DFT results

crystal & symmetry & system & theory & remark & result \\
\hline
CsVN2 & I4_1/amd & - & OFR2 & - & volume 17.9 Å³ per atom \\
LaTe2S & Cmcm & ultrathin sheet, 2-layer slab & optB88-vdW & doubtful & cleavage energy 0.58 J/m² \\
Ca4Pd2N & I4/mmm & P substituting for N, 1 in 5 & PBEsol & - & substitution energy 1.30 eV \\
Cu2HgSiSSe3(0 1 0) & Cm & t_film = 8.0 Å & HSE06 & - & ionization energy 6.31 eV \\
CaZrP(1 0 0) & P4/nmm & t_film = 10.3 Å & HSE06 & - & calculated band gap 0.00 eV \\
Ba2AlNbO6 & Fm-3m & - & HSE06 & - & calculated widest gap near the Fermi level 4.603 eV; calculated gap between filled and empty levels 4.603 eV \\
Ca2Pt4Zn3Sn & P-4m2 & - & r²SCAN & - & density of states within about 0.4 eV of the Fermi level 0.337 states/eV per atom \\
chalcopyrite CdSiAs2 & I-42d & Pd substituting for Cd, 1 in 10 & LDA & doubtful: it includes the strain energy of another functional's geometry & substitution energy 0.57 eV \\
Bi2O2Te & I4/mmm & point defect Nb_Bi, substitution level 1/10 & PBEsol+DMFT & - & largest lasting moment of a d shell in the paramagnet 0.773 μB; largest instantaneous moment of a d shell 1.626 μB \\
PuOBr(1 0 0) & P4/nmm & t_film = 8.1 Å & PBEsol+SOC & doubtful & calculated band gap 0.00 eV \\
Sc4IrBi2(1 0 0) & I4/mcm & t_film = 11.0 Å & PBEsol & - & work function 3.79 eV \\
Hf2Co4Ga3(0 1 0) & C2/m & t_film = 4.3 Å & r²SCAN & - & magnetic moment 0.32 μB per atom \\
Mg3BePo4 & P-43m & - & PBEsol & - & formation energy -0.39 eV per atom \\
Ru3Rh2CoAl6 & C2/m & Pd substituting for Ru (site 1 of 2), 1 in 6 & LDA & - & density of states within about 0.4 eV of the Fermi level 0.321 states/eV per atom \\
Sr2MnO3F(1 0 0) & P4/nmm & t_film = 9.5 Å & HSE12s & not the ground state & largest spin moment on one atom 3.534 μB \\
Ba2YO3F & P4/nmm & (100) surface, 8.7 Å film & HSE12s & - & calculated smallest direct gap 3.926 eV \\
RuIrCo2Zn12 & Fmm2 & - & vdW-DF-cx & - & density of states within about 0.4 eV of the Fermi level 0.439 states/eV per atom \\
SrAu2Ag2 & I4/mmm & - & r²SCAN & - & formation energy -0.43 eV per atom \\
Sb8Se3 & C2/m & point defect Te_Se (3-fold site), substitution level 1/9 & r2SCAN+rVV10 & doubtful: it includes the strain energy of another functional's geometry & substitution energy 0.21 eV \\
NbMoCu2Al8 & P312 & neutral point defect Mo_Cu (next to 9 Al and 3 Mo), 36-atom host supercell & HSEsol & - & density of states within about 0.4 eV of the Fermi level 0.385 states/eV per atom \\
SrAu4In & F-43m & point defect K_Sr, 25% K doping & r²SCAN & doubtful: two programs disagree under PBEsol & refractive index at 193 nm 1.266 \\
LaPt4Al3 & R-3m & Zn substituting for Al (8-fold site), 1 in 21 & r²SCAN & - & lattice constant a 4.270 Å; lattice constant c 26.91 Å; mean distance from the doped site to its 8 nearest neighbours 2.592 Å; change in volume per atom -0.057 % \\
BaSr2IrO6 & C2/m & - & PBEsol & - & magnetic moment 0.29 μB per atom \\
AgInSe2 & R-3m & point defect Co_In, substitution level 1/7 & WC & doubtful: it includes the strain energy of another functional's geometry & substitution energy 1.15 eV \\
chalcopyrite ZnSnAs2 & - & point defect Co_Sn, substitution level 1/10 & MACE-MPA-0 (machine-learned potential) & - & substitution energy 1.24 eV \\
Hf5MoN6 & P-6m2 & neutral point defect V_N (site 2 of 3), 48-atom host supercell & r²SCAN & - & mean outward shift of the defect site's first shell of neighbours 0.017 Å; largest shift of a host atom 0.055 Å \\
V2Ir3Al & P4/mmm & point defect Ga_Al, substitution level 1/4 & r2SCAN+SOC & - & substitution energy 1.05 eV \\
La2Pt4AlSi3 & C222 & - & r2SCAN+SOC & - & density of states within about 0.4 eV of the Fermi level 0.514 states/eV per atom \\
Co2NiCu3 & P3m1 & - & PBEsol & - & density of states within about 0.4 eV of the Fermi level 0.904 states/eV per atom; largest spin moment on one atom 1.645 μB \\
Sr3Ca2Al5Sn & P-6m2 & neutral Ca vacancy, 33-atom cell & r²SCAN & - & density of states within about 0.4 eV of the Fermi level 0.444 states/eV per atom \\
Ga2Al3N5(0 0 1) & C2/m & t_film = 9.2 Å & HSE06 & - & electron affinity 2.57 eV \\
kesterite Cu2ZnGeTe4 & - & point defect Nb_Ge, substitution level 1/4 & PBEsol & - & substitution energy 0.73 eV \\